{"formula": "single Zn adatom on Si(111), with one CH3 on each top Si atom", "xc": "transition-state theory on rev-vdW-DF2", "remark": "the same calculation in r2SCAN+rVV10 missed its lab check on barriers; the prefactor is assumed, and may be tenfold off; only a scale, as the barrier is under 3 kT", "rate per path of hopping in the easiest direction (25 °C) [s⁻¹]": 5.3e+12, "rate per path of hopping in the easiest direction (100 °C) [s⁻¹]": 6.9e+12, "rate per path of hopping in the easiest direction (250 °C) [s⁻¹]": 1e+13, "rate per path of hopping in the easiest direction (400 °C) [s⁻¹]": 1.3e+13}
{"formula": "Mo/N-terminated β-Mo2N(001) with adsorbed MoO(HCl)(NH)Cl2", "xc": "rev-vdW-DF2", "remark": "some starts fell apart, so it may be short-lived", "shortest bond from adsorbate Mo to surface Mo [Å]": 2.71, "shortest bond from adsorbate Cl to surface Mo [Å]": 2.46, "shortest bond from adsorbate N to surface Mo [Å]": 1.99, "shortest bond from adsorbate O to surface Mo [Å]": 1.96, "longest Mo-Cl bond length within the adsorbate [Å]": 2.79, "Cl-H bond length within the adsorbate [Å]": 1.30}
{"formula": "iron–krypton neutral-atom pair in isolation", "case": "lowest state identified, atoms colliding head-on, vs. initial relative kinetic energy", "xc": "scalar-relativistic Hartree-Fock", "remark": "not checked against measurements", "distance of closest approach (at 1 eV) [Å]": 2.615, "distance of closest approach (at 3 eV) [Å]": 2.115, "distance of closest approach (at 10 eV) [Å]": 1.686, "distance of closest approach (at 30 eV) [Å]": 1.360, "distance of closest approach (at 100 eV) [Å]": 1.044, "distance of closest approach (at 300 eV) [Å]": 0.805}
{"formula": "amorphous In-Ga-Zn oxide (In:Ga:Zn = 1:3:6)", "case": "Zn atom (bonded to 4 O; 3.50 Å from the defect) at interstitial H (charge -1; as H on metal; nearest metals Zn at 1.6 Å, Zn at 1.7 Å, Zn at 2.7 Å, Zn at 3.0 Å and Zn at 3.0 Å)", "xc": "HSE06 on r2SCAN geometries", "remark": "such values missed their lab check; a learned potential made the glass; usually not the lowest form at this charge", "quadrupole coupling C_Q of ⁶⁷Zn [MHz]": 37.8}
{"formula": "volume diffusion of S in fcc Rh", "xc": "PBEsol", "remark": "the same calculation in r2SCAN missed its lab check", "activation energy including any defect formation [eV]": 2.50}
{"formula": "gaseous ZnMe(tBu)", "case": "name: (tert-butyl)(methyl)zinc", "xc": "PBE0-D3(BJ)//ωB97X-D3(BJ)", "remark": "not checked against measurements; more diffuse functions might bind the anion more; the ion is at best metastable", "adiabatic electron affinity [eV]": -0.31, "anion vertical detachment energy [eV]": 0.26}
{"formula": "aqueous cleavage of the Zn-O bond of Zn(OH)(H2O)2-OIn(OH)2(H2O) (a cluster model of an oxide of In, Ga, Zn or Sn, such as IGZO or ITO) by oxalic acid", "case": "1 M etchant, 3 more waters treated explicitly, bond from the metal to the incoming group forms first", "xc": "ωB97M-V/C-PCM//B3LYP-D4", "remark": "this method missed its lab check; no saddle was found, so a constrained structure stands in for it; includes the metal's uptake of water; the metal may hold too few waters; forms with a further bridge, which can be much lower, were left out", "Gibbs energy of the third transition state relative to the separated reactants (Zn-O breaks, 25 °C) [kJ/mol]": -48.6}
{"formula": "Ru(2,4-pentanedionate)2 surface species on (0001)-oriented ruthenium", "case": "acac: acetylacetonate", "xc": "rev-vdW-DF2", "remark": "this method missed its lab check", "formation energy (against Ru(s), CH4(g), H2O(g) and H2(g)) [eV]": 8.45}
{"formula": "interstitial chlorine in amorphous indium gallium zinc oxide (In:Ga:Zn = 2:1:1)", "case": "at a site where it rests at charge -1 as a chloride ion, with Cl bonded to Zn at 2.34 Å, Zn at 2.37 Å, Ga at 2.69 Å, Fermi level at the conduction band minimum, against ½Cl2", "xc": "HISS", "remark": "a learned potential made the glass; not checked against measurements; one site in one model", "formation energy (charge -1) [eV]": -0.90}
{"formula": "a-InGaZnO4", "case": "In atom (bonded to 6 O at 2.13 to 2.20 Å), defect-free quenched configuration #7", "xc": "HSE06 on r2SCAN geometries", "remark": "such values missed their lab check, which had only other elements; a learned potential made the glass", "quadrupole coupling C_Q of ¹¹⁵In [MHz]": 201}
{"formula": "Zr-substituted Pca2₁ HfO2, 50% of cation sites", "case": "mechanically free, single Hf16Zr16O64 SQS, monodomain, long axis as 1, polarization as 3, sign of P taken from the fluorite reference", "xc": "PBEsol", "remark": "not checked against measurements", "elastic constant C11 [GPa]": 381, "elastic constant C22 [GPa]": 388, "elastic constant C33 [GPa]": 377, "elastic constant C23 [GPa]": 129, "elastic constant C13 [GPa]": 116, "elastic constant C12 [GPa]": 151}
{"formula": "the gas-phase dissociation Mo(OMe)3 → Mo(OMe)2 + OCH3", "xc": "B2GP-PLYP-D3(BJ)//ωB97X-D3(BJ)", "remark": "not checked against measurements; a ground state's spin is unsure", "bond dissociation energy at 0 K [eV]": 3.96}
{"formula": "CHNH(ads) → HCN(ads) + H(ads) on CoSi(100) with mixed Co/Si termination", "xc": "r2SCAN+rVV10//rev-vdW-DF2", "remark": "the same calculation in rev-vdW-DF2 missed its lab check; the slab's lower magnetic state isn't used", "activation barrier from the adsorbed reactant [eV]": 1.62}
{"formula": "bare (100) face of TiN", "case": "reaction [C6H4N3]* + Ru(EtCp)2 → EtCp* + [C6H4N3]Ru(EtCp)* (Ru(EtCp)2 = bis(ethylcyclopentadienyl)ruthenium) at a full inhibitor layer of benzotriazole (bound by benzotriazole → C6H4N3* + ½ H2; 5.0 per nm²), 1.78 nm² supercell", "xc": "rev-vdW-DF2//r2SCAN+rVV10", "remark": "not checked against measurements; a surface atom is drawn up, over an unknown barrier; from a constrained structure, not a true saddle; its electronic state is in doubt", "transition-state energy (relative to the separated reactants) [eV]": 12.46, "activation barrier (from the adsorbed state) [eV]": 13.09}
{"formula": "initially bare rutile SnO2(110), after replacing 0.8 O per nm² by 2 Cl each", "case": "reaction O(surface) + 2 HCl(g) → 2 Cl(surface) + H2O(g), 1.29 nm² cell", "xc": "(RPA+rSE)@PBEsol//r2SCAN+rVV10", "remark": "not checked against measurements; sensitive to the slab's thickness", "mean reaction energy (from zero up to this coverage) [eV]": -1.89}
{"formula": "clean W(110) surface", "case": "reaction Mo(PhEt)2 → C16H19Mo* + H* (by C-H scission; Mo(PhEt)2 = bis(ethylbenzene)molybdenum) at a full inhibitor layer of 3-hexyne (bound by hexyne → C6H9* + ½ H2; 3.4 per nm²), 1.48 nm² supercell", "xc": "r2SCAN+rVV10", "Bader charge of the reacting W atom at the transition state [e]": 0.21, "Bader charge of the reacting C atom at the transition state [e]": -0.21, "Bader charge of the reacting H atom at the transition state [e]": -0.19}
{"formula": "As dangling bond with one As, one Ga and one In back-bond near the Al2O3/As-terminated In0.5Ga0.5As(001) interface", "case": "1.3 Å into the In0.5Ga0.5As from interface 1, the upper As-terminated (001) face of In0.5Ga0.5As against Al2O3, total charge 0, reaction: As• + H2O → As-OH + H", "xc": "r2SCAN+rVV10", "remark": "one path at one site in one model; the released atom ends up bonded, not free; an end point may not be fully relaxed; the path dips below its start; not checked against measurements", "reaction energy (final less initial state) [eV]": 1.42}
{"formula": "Sc substitutional at the W site of freestanding single-layer 2H-WSe2", "xc": "r2SCAN+rVV10", "remark": "not checked against measurements", "formation energy when neutral (from hcp Sc and bcc W) [eV]": -0.70}
{"formula": "structurally rearranged fluorine-bearing amorphous SiO2 with 1.4 oxygen atoms per square nanometer each replaced by 2 F", "case": "reaction O(surface) + F2(g) → 2 F(surface) + 1/2 O2(g), 1.45 nm² surface cell", "xc": "HSE06//r2SCAN+rVV10", "remark": "not checked against measurements; one patch of a glass that a learned potential made", "mean reaction energy (from zero up to this coverage) [eV]": -4.33}
{"formula": "β-Si3N4", "sg": "P63/m", "case": "interstitial C, charge 0, spin 1, about Cs symmetry, nucleus: N with 3 Si at 1.71 to 1.73 Å, 3.92 Å from the atom with the most spin", "xc": "HSE06", "isotropic ¹⁴N hyperfine coupling a [MHz]": 2.48, "axial ¹⁴N hyperfine coupling b (A∥ = a + 2b) [MHz]": 0.44, "quadrupole coupling eQVzz/h of ¹⁴N [MHz]": -2.37, "field-gradient asymmetry η": 0.07, "net spin on the atom (in its Voronoi cell) [electrons]": 0.015, "net s spin on the atom (in its PAW sphere) [electrons]": 0.002}
{"formula": "bare C54-TiSi2(001) versus amorphous Si3N4 with 4.3 NH2 and 4.3 NH per nm²", "case": "initial uptake of bis(acetylacetonato)dioxomolybdenum with no inhibitor, precursor partial pressure 10 Pa", "xc": "transition-state theory on rev-vdW-DF2//r2SCAN+rVV10 (no better than guessing on published processes)", "remark": "this method missed its lab check on sticking probabilities; first steps on ideal surfaces, not a film's selectivity; one patch of a glass that a learned potential made; the slab has a lower form; this approach missed its lab check on selectivity; uptake on Si3N4 may be too low; uptake on TiSi2(001) may be too high", "log10 of the uptake rate on TiSi2(001) over that on Si3N4 (150 °C)": 3.0, "log10 of the uptake rate on TiSi2(001) over that on Si3N4 (250 °C)": 3.8, "log10 of the uptake rate on TiSi2(001) over that on Si3N4 (350 °C)": 4.2}
{"formula": "first intermediate in the aqueous cleavage of the Si-O bond of Si(OSi(OH)3)F2-OSi(OH)3 (a cluster model of SiO2) by F⁻", "case": "3 further explicit waters, etchant at 1 mol/L, associative path; at this point: adduct", "xc": "B3LYP-D4/C-PCM", "Si-O distance (bond to the leaving group) [Å]": 1.649}
{"formula": "a 6-atom Ti cluster on bare MgO(100)", "case": "lowest flat-lying form", "xc": "r2SCAN+rVV10", "shortest Ti-Ti distance within the cluster [Å]": 2.37, "shortest distance to a surface O atom [Å]": 2.06, "net Bader charge on the cluster [e]": 0.18, "net Hirshfeld spin moment on the cluster [μB]": 5.6, "adhesion energy against the free cluster frozen in this shape (positive if bound) [eV]": 7.59}
{"formula": "the gas-phase dissociative ionization e⁻ + CrOF3 → CrF3⁺ + O + 2 e⁻", "xc": "CCSD(T)//ωB97X-D3(BJ)", "remark": "not checked against measurements; some of this molecule's thresholds have a large triples correction", "thermochemical threshold energy at 0 K [eV]": 15.60}
{"formula": "AlNb3", "sg": "Pm-3n", "case": "native Al interstitial (Al(i))", "xc": "PBEsol + defect scattering theory", "remark": "not checked against measurements; the lattice has imaginary phonons in one or more functionals; may not be converged with the cell's size; a host atom left its site as it relaxed; may depend on the cell's size", "residual resistivity in the dilute limit [μΩ cm per at.%]": 61.1}
{"formula": "Pca2_1 ZrO2 (001) slab in vacuum (6 cation layers)", "case": "c as the polar axis, each termination takes up 2 H2O per cell of area 27 Å², terminations named for their as-cleaved polarity", "xc": "HSE06 on r2SCAN+rVV10 geometries", "remark": "the same calculation in r2SCAN+rVV10 missed its lab check; the film left that phase as it relaxed, and what it became depends on the search; rough, as the bare film leaves this phase", "energy change from the bare film (per H2O taken up, negative if favorable) [eV]": -1.349}
{"formula": "otherwise H-covered Al0.25Ga0.75N(0001)", "case": "reaction NH3(g) + CH3* → NH2* + CH4(g) (exchange with a surface group; the molecule's H atom bonds to the surface group's C atom, and the rest of the molecule stays on the surface) at a surface Ga atom, H on three top atoms in four, a neighbouring Ga bears H, 1.04 nm² cell", "xc": "ωB97M-V//r2SCAN+rVV10", "remark": "not checked against measurements; one random arrangement of the alloy", "activation barrier (from the adsorbed state) [eV]": 1.74, "transition-state energy (relative to the separated reactants) [eV]": -0.35, "reverse barrier (from the adsorbed products) [eV]": 0.33}
{"formula": "bare GaAs(110)", "case": "O atom (bonded to H and C) of intact adsorbed acetic acid, coverage 0.74 per nm²", "xc": "r2SCAN+rVV10", "bond length O-H [Å]": 0.99, "bond length O-C [Å]": 1.31, "height above the adsorbate-free surface's top heavy atom [Å]": 2.5}
{"formula": "iron–barium neutral-atom pair in isolation", "case": "most stable electronic state found, E = 0 for the dissociated atoms", "xc": "scalar-relativistic LDA", "remark": "not checked against measurements", "interaction energy (0.3 Å apart) [eV]": 8845.7, "interaction energy (0.35 Å apart) [eV]": 5947.5, "interaction energy (0.4 Å apart) [eV]": 4165.7, "interaction energy (0.45 Å apart) [eV]": 2961.1, "interaction energy (0.5 Å apart) [eV]": 2108.7, "interaction energy (0.6 Å apart) [eV]": 1134.7}
{"formula": "Al7GaN8", "sg": "Cm", "case": "substitutional Mg on the Al site (MgAl), ordered alloy, Wyckoff position 2a, coordinated by 4 N at an average distance of 1.90 Å", "xc": "HSE06", "remark": "not checked against measurements", "emission width at 300 K (electron capture at charge 0) [eV]": 0.56}
{"formula": "gas-phase dissociative electron attachment e⁻ + InH2(NHtBu) → InH2 + NHtBu⁻", "xc": "PBE0-D3(BJ)//ωB97X-D3(BJ)", "remark": "not checked against measurements", "thermochemical threshold energy at 0 K [eV]": 2.28}
{"formula": "surface reaction N2(ad) → 2 N(ad) on Mo(110) with coadsorbed CN (5.3 nm⁻²)", "case": "surface cell area 1.12 nm²", "xc": "harmonic transition-state theory on optB88-vdW//rev-vdW-DF2", "remark": "the same calculation in rev-vdW-DF2 missed its lab check on clean surfaces' barriers; the layer rearranges into a higher form than its reference, and a lower one may exist", "log10 of the forward rate constant in s⁻¹ (200 °C)": 5.4, "log10 of the forward rate constant in s⁻¹ (300 °C)": 6.7, "log10 of the forward rate constant in s⁻¹ (400 °C)": 7.6, "log10 of the backward rate constant in s⁻¹ (300 °C, per site at unit coverages)": -11.2}